Computed values

Formula, Space group, Theory, Work function [eV]
Ti3V2Ge3(10-11) surface, P63/mcm, r²SCAN, 3.83